| Formula | Functional | Reaction enthalpy ΔH_r (298 K) [kJ/mol] |
|---|---|---|
| homogeneous gas-phase protolytic reaction between GeCl2(OCH3)2 and CH3OH producing GeCl(OCH3)3 and HCl | PBE0-D3(BJ)//ωB97X-D3(BJ) | 29.3 |